First-principles data

[MACE-MPA-0 (machine-learned potential)] Li2MgC2O6 in R-3: volume = 10 Å³/atom
[GW (G0W0 from PBE)] GaAlN₂ in P3m1, #156, +2% (0001) biaxial strain: calculated band gap = 3.7 eV
[PW91] InGaAl₂NAs₃ in Amm2, #38: density of states within about 0.2 eV of the Fermi level = 0.173 states/eV per atom
[PBE] Al₄SbAs₃ in P-43m, #215, +1.5% (001) biaxial strain: energy relative to the unstrained cell = 3.271 meV/atom, mean in-plane stress, positive in tension = 1.395 GPa
[PBE] MoGeSi in I4mm, #107, uniaxial strain ε = +1.5% along [110]: lattice constant a = 3.300 Å, lattice constant c = 8.064 Å, density = 7.437 g/cm³, mean distance to the nearest neighbour = 2.631 Å, shortest distance from Mo to its first shell of neighbours = 2.640 Å, longest distance from Mo to its first shell of neighbours = 2.763 Å
[r2SCAN] HgZnSe₂ in P3m1, #156, under an applied pressure of 1.5 GPa: volume = 25 Å³/atom
[GFN1-xTB (tight binding)] face-centered cubic Pd, uniaxial strain ε = +1% along [111]: energy relative to the unstrained cell = 0.243 meV/atom, uniaxial stress, positive in tension = 0.624 GPa
[r²SCAN+rVV10] SnPbO2 in P4mm, -1.5% biaxial strain in the (001) plane: volume = 18 Å³/atom